DFT results

transition-state theory on HSE06-D3(BJ)//r²SCAN+rVV10 with a ωB97M-V cluster correction run on SiO2(101) (α-cristobalite, 4.9 single silanols/nm²), reaction Y-O-H* + ZrCl4 → Y-O-ZrCl3* + HCl (next cycle's ligand exchange; following O-H* + YCp3 → O-Y(C5H5)2* + CpH and then O-Y(C5H5)2* + H2O → O-Y(C5H5)(OH)* + CpH and then O-Y(C5H5)(OH)* + H2O → O-Y(OH)2* + CpH; the grafted Y is bonded to three O and one OH of the surface), 1.63 nm² cell (remark: r2SCAN+rVV10 missed its lab check on barriers; a surface group had already gained or lost an atom, unlike in the equation; the products lie above the transition state; the starting fragment isn't quite the equation's) finished: log10 k for the surface reaction of the adsorbed reactant (k in s⁻¹, 100 °C) = -5.1, log10 k for the surface reaction of the adsorbed reactant (k in s⁻¹, 200 °C) = -1.4, log10 k for the surface reaction of the adsorbed reactant (k in s⁻¹, 300 °C) = 1.0, log10 k for the surface reaction of the adsorbed reactant (k in s⁻¹, 400 °C) = 2.7